Simulation summary

Q: What does r2SCAN give for SbOF3 in P2_12_12_1 (at 600 kelvin)?
A: The lattice thermal conductivity κL is 1.1 W m-1 K-1, the isotopically pure lattice thermal conductivity is 1.1 W m-1 K-1, the lattice thermal conductivity at a grain size of 100 nm is 1.0 W m-1 K-1, the thermal diffusivity of the lattice is 0.37 mm²/s, the heat capacity at constant volume (Cv) is 2.92 MJ/(m³ K) and the heat-capacity-weighted relative anharmonic linewidth (% of phonon frequency) is 7.5.